Calculations on Na3N in Pm-3m with HSE06 with spin-orbit coupling yield a theoretical band gap of 0.0 eV.
With GW (G0W0 from r²SCAN), we obtain for LiTiPtGa in F-43m (start: r²SCAN) a theoretical band gap of 1.4 eV.
With GGA-PBE, we obtain for Ta3ReOs2Si3 in Ima2 a theoretical band gap of 0.0 eV.
Calculations on AgPbSF in P63mc with HSE yield a theoretical band gap of 1.7 eV.
With HSE, we obtain for Rb2PtCl4F2 in I4/mmm a theoretical band gap of 3.2 eV.
With HSE, we obtain for LaTh2PS4 in Pmc21 a theoretical band gap of 0.8 eV.
Calculations on V3Mn3B2C in P-62m with GGA-PBE yield a theoretical band gap of 0.0 eV.
With HSE, we obtain for LuCu3S3 in R-3 a theoretical band gap of 2.5 eV. In experiments on LuCu3S3 (trigonal, P-3), the band gap is 1.5 eV (thermal gap from conductivity).
With GW (G0W0 from r²SCAN), we obtain for KNa2LiBe2F8 in P-3m1 a theoretical band gap of 12.7 eV.
Calculations on AgCa2InSe4 in Cmmm with HSE yield a theoretical band gap of 0.5 eV.
Calculations on Cs2TiS3 in Cmcm with r²SCANh yield a theoretical band gap of 2.2 eV.
Calculations on CsCo2Te2 in Cmmm with r²SCAN yield a theoretical band gap of 0.5 eV.
Calculations on PbO in P4/nmm with GGA-PBE yield a theoretical band gap of 1.8 eV. Measurements on it find a band gap of 1.9 eV (tetragonal, indirect).
Calculations on LiBaSb in P-6m2 with HSE06 with spin-orbit coupling yield a theoretical band gap of 1.1 eV.
With HSEsol, we obtain for SrAu2SnSe4 in I222 a theoretical band gap of 1.4 eV.
With HSE, we obtain for SbBr4Cl in P-1 a theoretical band gap of 1.9 eV.
Calculations on Lu4Ni2C5 in Pmm2 with r²SCAN yield a theoretical band gap of 0.0 eV.
With HSE, we obtain for Li2SrMgF6 in R3 a theoretical band gap of 9.5 eV.
Calculations on Li2CuVS4 in I-4 with HSE yield a theoretical band gap of 1.5 eV.
Calculations on RbBaCuC4 in R3m with HSE yield a theoretical band gap of 4.2 eV.
Calculations on TaSiTeI7 in C2/m with HSE yield a theoretical band gap of 0.4 eV.
Calculations on RbAgZn2Se3 in P42/mmc with HSE yield a theoretical band gap of 0.9 eV.
Calculations on Cs2CuInCl6 in P-3m1 with HSE yield a theoretical band gap of 3.0 eV.
With GGA-PBE, we obtain for U2ReH6 in Fm-3m (no spin) a theoretical band gap of 0.0 eV.